- Hf3Nb2Sn3 (space group P63/mcm): r2SCAN meta-GGA Bader volume averaged over Hf sites 18.4 Å3, Bader volume averaged over Nb sites 17.0 Å3, Bader volume averaged over Sn sites 25.8 Å3
- NiV2F12 (space group P-1): HSE06 hybrid DFT theoretical minimum direct band gap 3.36 eV